Calculated properties

GaAl3N2SbAs (space group Cm) | mBEEF (remark: doubtful: it includes the strain energy of another functional's geometry) | enthalpy of mixing ΔH_mix from the Cmm2 end members GaAl3N2Sb2 and GaAl3N2As2: 38.32 meV per atom